{"compound": "rhombohedral ScZrPSe", "space_group": "R3m", "method": "SCAN+rVV10", "density of states within about 0.4 eV of the Fermi level [states/eV per atom]": 0.313}
{"compound": "cubic Ti4Co7Ge6", "space_group": "Im-3m", "method": "PBEsol", "density of states within about 0.4 eV of the Fermi level [states/eV per atom]": 0.762}
{"compound": "orthorhombic Zr6NO2", "space_group": "Pnnm", "system": "neutral vacant O site, 36 atoms/cell", "method": "HISS", "density of states within about 0.4 eV of the Fermi level [states/eV per atom]": 0.342}
{"compound": "VPdNi4", "space_group": "F-43m", "system": "Au substituting for Pd, 1 in 4", "method": "vdW-DF3-opt2", "density of states within about 0.4 eV of the Fermi level [states/eV per atom]": 1.035}
{"compound": "Ta3AlC2 MAX phase", "system": "Sc incorporated on the Ta sublattice (3-fold site), substituted fraction x = 1/24", "method": "r²SCAN", "density of states within about 0.4 eV of the Fermi level [states/eV per atom]": 0.241}
{"compound": "TiCu2", "space_group": "Cmcm", "method": "WC", "density of states within about 0.4 eV of the Fermi level [states/eV per atom]": 0.602}
{"compound": "TiRh3", "space_group": "Pm-3m", "method": "MS2", "density of states within about 0.4 eV of the Fermi level [states/eV per atom]": 0.782}
{"compound": "ZrAg5", "space_group": "C2/m", "system": "Au substituting for Ag (next to 12 Ag), 1 in 30", "method": "SOGGA11", "density of states within about 0.4 eV of the Fermi level [states/eV per atom]": 0.446}
{"compound": "orthorhombic TiNbWRu", "space_group": "Pmmm", "system": "neutral Ti on the Nb site, 32 atoms/cell", "method": "HSE06", "density of states within about 0.4 eV of the Fermi level [states/eV per atom]": 0.527}
{"compound": "tetragonal Mo4Al3", "space_group": "I4/mmm", "system": "Fe incorporated on the Mo sublattice (next to 6 Al and 8 Mo), substituted fraction x = 1/20", "method": "PBEsol", "density of states within about 0.4 eV of the Fermi level [states/eV per atom]": 0.571}
{"compound": "ScCo2Al", "space_group": "Pm-3m", "method": "HSE12s", "density of states within about 0.4 eV of the Fermi level [states/eV per atom]": 0.244}
{"compound": "VS", "space_group": "Pnma", "method": "vdW-DF-C09", "density of states within about 0.4 eV of the Fermi level [states/eV per atom]": 0.877}
{"compound": "AuCu2Sn", "space_group": "Amm2", "method": "LDA", "density of states within about 0.4 eV of the Fermi level [states/eV per atom]": 0.285}
{"compound": "orthorhombic Mg5PdZn2", "space_group": "Fmmm", "system": "neutral vacant Pd site, 32 atoms/cell", "method": "HSE06", "density of states within about 0.4 eV of the Fermi level [states/eV per atom]": 0.276}
{"compound": "rhombohedral CrZrCN", "space_group": "R3m", "method": "r2SCAN+rVV10", "remark": "not the ground state", "density of states within about 0.4 eV of the Fermi level [states/eV per atom]": 0.283, "spin polarisation near the Fermi level [%]": 60.06, "largest spin moment on one atom [μB]": 2.511}
{"compound": "Sc3Pt7Si4", "space_group": "P-1", "system": "Hf substituting for Sc (16-fold site), 1 in 6", "method": "HSE06", "density of states within about 0.4 eV of the Fermi level [states/eV per atom]": 0.312}
{"compound": "paramontroseite VO2", "system": "Bi incorporated on the vanadium sublattice, substituted fraction x = 1/8", "method": "WC", "density of states within about 0.4 eV of the Fermi level [states/eV per atom]": 0.441, "spin polarisation near the Fermi level [%]": 86.33, "net spin moment of the cell [μB]": 5.995, "largest spin moment on one atom [μB]": 1.108}
{"compound": "monoclinic Mg11YCu", "space_group": "C2/m", "system": "neutral Cu on the Mg site (next to 1 Cu, 12 Mg and 1 Y), 52 atoms/cell", "method": "AM05", "density of states within about 0.4 eV of the Fermi level [states/eV per atom]": 0.504}
{"compound": "cubic PuCo2", "space_group": "Fd-3m", "method": "LDA", "remark": "doubtful", "density of states within about 0.4 eV of the Fermi level [states/eV per atom]": 2.337, "spin polarisation near the Fermi level [%]": 68.93, "largest spin moment on one atom [μB]": 4.346}
{"compound": "trigonal In3AlN3P", "space_group": "P3m1", "system": "neutral vacant P site, 32 atoms/cell", "method": "PBEsol", "density of states within about 0.4 eV of the Fermi level [states/eV per atom]": 0.154}
{"compound": "tetragonal TaIr4Al5", "space_group": "P4/mmm", "system": "In incorporated on the Al sublattice (site 2 of 3), substituted fraction x = 1/20", "method": "PBEsol", "density of states within about 0.4 eV of the Fermi level [states/eV per atom]": 0.278}
{"compound": "rhombohedral perovskite LaCuO3", "system": "Mo incorporated on the Cu sublattice, substituted fraction x = 1/8", "method": "WC", "density of states within about 0.4 eV of the Fermi level [states/eV per atom]": 0.271}
{"compound": "Pt8In2P", "space_group": "Cmmm", "system": "Ga substituting for In, 1 in 6", "method": "HISS", "density of states within about 0.4 eV of the Fermi level [states/eV per atom]": 0.348}
{"compound": "trigonal Zr6FeSi2", "space_group": "P31m", "method": "r2SCAN+SOC", "density of states within about 0.4 eV of the Fermi level [states/eV per atom]": 1.009}